Computed values

With hybrid DFT (HSE06), we obtain for a defect pair of Sr on the Hf site and W on the Hf site in monoclinic HfO2 (charge +1, spin 1/2, about C1 symmetry, nucleus: W with 7 O at 1.80 to 2.24 Å, part of the defect, 3.87 Å from the atom with the most spin) (remark: transition-metal guests' couplings missed their lab check; this charge is never the stable one; the PAW potential made test molecules' isotropic parts too large; the isotropic part lacks core polarization; in a test radical the isotropic part was over 25% off the all-electron value) an isotropic ¹⁸³W hyperfine coupling a of -0.06 MHz. Calculations on a defect pair of La on the Zr site and W on the Hf site in ordered Hf0.5Zr0.5O2 (space group Pc) (polar orthorhombic phase, Hf and Zr in alternate (001) planes, charge -1, spin 1, about C1 symmetry, nucleus: W with 7 O at 1.93 to 2.26 Å, part of the defect and with the most spin) with hybrid DFT (HSE06) (remark: transition-metal guests' couplings missed their lab check; much of the isotropic part may be the PAW potential's error; the PAW potential made test molecules' isotropic parts too large; the orbital term is left out, and may be large; the isotropic part lacks core polarization; in a test radical the isotropic part was over 25% off the all-electron value) yield an isotropic ¹⁸³W hyperfine coupling a of -179 MHz.